Computed values

Q: What does r2SCAN+rVV10 give for the reaction Si-C + H2O → Si-OH + H-C of one molecule with one Si-C bond in hydrogenated amorphous SiCN with 39 atomic percent hydrogen (simulated as Si$_{36}$N$_{22}$C$_{28}$H$_{54}$) (for a single bond of 1.9 Å chosen as representative, the attacked Si having 1 N and 3 C nearest neighbours and the leaving C having 1 H and 3 Si at 104°, 110° and 121° to the bond, molecule adjacent prior to reaction) (remark: the glass is a bond-switching model)?
A: The Bader charge on Si at the site of attack is 2.80 e, the Bader charge q(C) of the leaving atom is -2.09 e, the Bader charge on the O atom of the molecule is -1.27 e and the partial charge (Bader) on the transferred H is 0.59 e.

Q: What does r²SCAN give for an interstitial H atom complexed with a substitutional Ta impurity at the Hf site (H$_{i}$–Ta$_{Hf}$) in HZO (Pc, no. 7) (polar orthorhombic phase, Hf and Zr in alternate (001) planes, charge -2, C1 symmetry, local vibrational mode: the highest of 3)?
A: The fractional contribution of the defect's hydrogen atom to the kinetic energy of the mode is 0.99.

Task: estimate the r2SCAN-D4//ωB97X-D3(BJ) result for dissociative electron capture by gaseous ZnCl$_{2}$(NH$_{3}$) to form atomic chlorine and ZnCl(NH$_{3}$)⁻ (a loose cluster of fragments) (remark: not checked against measurements).
Answer: thermochemical threshold E$_{th}$(0 K) 2.94 eV

Task: estimate the transition-state theory on r2SCAN+rVV10 result for the reaction O-H* + Ru(acac)3 → O-Ru(acac)2* + Hacac (Ru(acac)3 = tris(acetylacetonato)ruthenium) at a full inhibitor layer of (dimethylamino)trimethylsilane (bound by SiMe3(NMe2) + H* → SiC3H9* + C2H7N; 2.8 per nm²) on a-SiO$_{2}$ with an OH site density of 4.1 sites/nm² (1.45 nm² surface unit cell, gas-phase pressure of 10 Pa) (remark: not checked against measurements; from a constrained structure, not a true saddle; one patch of a glass that a learned potential made; the slab has a lower form; with estimated vibrations).
Answer: log10 of the reactive sticking probability at 250 °C -37.3

Task: estimate the HSE06 result for a substitutional Se impurity at the O site (Se$_{O}$) in monoclinic hafnium oxide (O site, CN = 3 (Hf), d$_{avg}$ = 2.08 Å, M = 1 μB (q = +1), 0 μB (q = 0)) (remark: it has rearranged away from the named sites; one charge is never the lowest (negative U); such values missed their lab check).
Answer: lattice relaxation energy in charge state +1, starting from the relaxed structure of charge state 0 1.01 eV, S$_{HR}$ in charge state +1, from the geometry of charge state 0 32, effective phonon energy at charge +1, +1/0 configuration coordinate 25 meV, lattice relaxation energy in charge state 0, starting from the relaxed structure of charge state +1 1.25 eV, S$_{HR}$ in charge state 0, from the geometry of charge state +1 38 and effective phonon energy at charge 0, +1/0 configuration coordinate 28 meV

Task: estimate the PBEsol ΔSCF on r2SCAN+rVV10 geometries result for a surface Ru atom (bonded to 9 Ru, and to Cl and Al of the adsorbate; level with the adsorbate-free surface's top heavy atom; one of 2 alike) beside intact adsorbed AlCl3 on clean Ru(0001) (surface coverage 0.99 nm⁻²) (remark: its lab check passed, but had no case like this; at best metastable, as a reacted form is lower).
Answer: binding energy of the Ru 3d5/2 photoemission line (zero at the Fermi level, calibrated using one measured line) 279.81 eV and E$_{B}$(Ru 3d5/2) − E$_{B}$(substrate Ru 3d5/2) -0.18 eV

Task: estimate the HSE06 result for oxygen vacancy near the a-SiO$_{2}$/a-InGaZnO$_{4}$ interface (model 2) (2.3 Å into the amorphous InGaZnO4 from interface 1, total charge +2, reaction: H in the O vacancy + H on a nearby anion → the vacancy + H2) (remark: one path at one site in one model; an end point may not be fully relaxed; may include a change elsewhere in the stack; no saddle lies above both ends; not checked against measurements).
Answer: reverse barrier 0.00 eV

Q: What does B2GP-PLYP-D3(BJ)//ωB97X-D3(BJ) give for the gas-phase ion-pair formation e⁻ + PCl2(OtBu) → PCl2⁻ + OtBu⁺ (rearranged) + e⁻ (remark: not checked against measurements)?
A: The thermochemical threshold E$_{th}$(0 K) is 8.00 eV.